First-principles data

When Cs2MgSiTeSe3 (Cm) is calculated with DFT-HSE06, the average electron effective mass is 0.56 mₑ.

When ordered K0.2Na0.8Br (Immm) is calculated with DFT-r2SCAN, the average electron effective mass is 0.35 mₑ.

We ran SOGGA11 on Ruddlesden-Popper Sr2TiO4 (I4/mmm) (+1.5% shear strain between [110] and [001]) (remark: doubtful) and found that its average electron effective mass is 0.67 mₑ.

When 2H-cuprous aluminate is calculated with DFT-r2SCAN, the average electron effective mass is 0.72 mₑ.

When Sr2AsF (R-3m) is calculated with DFT-PBEsol, the average electron effective mass is 0.25 mₑ.

We ran rev-vdW-DF2 on ZrSe2O6 (P-3m1) (-1.5% biaxial strain in the (0001) plane) and found that its average electron effective mass is 0.92 mₑ.

We ran DFT-PBEsol on HfPdPb intermetallic (F-43m) (remark: doubtful: the gap is so narrow that the bands may be inverted) and found that its average electron effective mass is 0.48 mₑ.

We ran DFT-r2SCAN on Cu3AuS2 (copper gold sulfide) (R32) (uniaxially strained by +1.5% along [0001]) and found that its average electron effective mass is 0.61 mₑ.

We ran DFT-r2SCAN on Na2Ge4O9 (Pca21) and found that its average electron effective mass is 0.38 mₑ.

When K2SrPbI6 (potassium strontium lead iodide) (Fm-3m) (keeping the K2CaPbI6 lattice) is calculated with DFT-HSE06 (remark: doubtful), the average electron effective mass is 0.32 mₑ.

We ran DFT (LDA) on La2MgSiSe6 (R-3) and found that its average electron effective mass is 0.74 mₑ.

We ran PBEsol+D3(BJ) on AuGaCl4 (P-1) and found that its average electron effective mass is 0.63 mₑ.

When BaTeP2O8 (C2/m) is calculated with DFT-r2SCAN, the average electron effective mass is 1.46 mₑ.

When Be2BO3H (R-3c) (+1.5% biaxial strain in the (0001) plane) is calculated with DFT-r2SCAN, the average electron effective mass is 1.36 mₑ.

When B2Al5P7 (R3m) (at a pressure of 2 GPa) is calculated with DFT-PBEsol, the average electron effective mass is 0.37 mₑ.

We ran rev-vdW-DF2 on Ga5Al3Se5S3 (P3m1) and found that its average electron effective mass is 0.53 mₑ.

When ordered Cd0.6Hg0.4S (Imm2) is calculated with BEEF-vdW, the average electron effective mass is 0.06 mₑ.

We ran GLLB-SC on ordered MoSe0.25Te1.75 (P3m1) (-3.6% biaxial strain parallel to (0001)) and found that its average electron effective mass is 0.48 mₑ.

We ran PBEsol+D3(BJ) on ZnLiSeH (R-3m) (remark: doubtful: it relaxed to a cell whose proportions differ from the given one's by over 8%) and found that its average electron effective mass is 0.37 mₑ.

When cesium hexafluoroiodate(V) (CsIF6) (R-3m) is calculated with MN12-L (remark: doubtful), the average electron effective mass is 1.81 mₑ.

We ran r2SCAN+D4 on C11H13ClN2O (P-1) (remark: doubtful) and found that its average electron effective mass is 5.14 mₑ.

When C9H3I2NO2S (C2/c) is calculated with r2SCAN+D3(BJ) (remark: doubtful), the average electron effective mass is 5.12 mₑ.

We ran DFT-r2SCAN on Lu2TiNbO7 (lutetium titanium niobium oxide) (Cmcm) (remark: doubtful) and found that its average electron effective mass is 7.57 mₑ.

We ran rev-vdW-DF2 on AsF4 (P1) and found that its average electron effective mass is 1.58 mₑ.

When InAl3Te4 (P63mc) is calculated with rev-vdW-DF2, the average electron effective mass is 0.33 mₑ.

We ran DFT-PBEsol on GaK3H2F4 (C2/m) and found that its average electron effective mass is 1.17 mₑ.

When Ba3As2S8 (P-3m1) ((0001) in-plane biaxial strain of +1.5%, no out-of-plane cell relaxation) is calculated with DFT (LDA), the average electron effective mass is 0.41 mₑ.

When Ag2MgSiS2Se2 (C2) is calculated with DFT (LDA), the average electron effective mass is 0.17 mₑ.

We ran DFT-r2SCAN on Na2BiFeO4 (sodium bismuth iron oxide) (P2/m) (remark: doubtful) and found that its average electron effective mass is 2.74 mₑ.

When CsRbIn2Br4 (P1) is calculated with DFT-r2SCAN, the average electron effective mass is 0.67 mₑ.

When LLF (LiLuF4) (P2/c) is calculated with LDA+SOC, the average electron effective mass is 0.65 mₑ.

When lanthanum lutetium oxide (LaLuO3) (P2/c) is calculated with HISS, the average electron effective mass is 1.37 mₑ.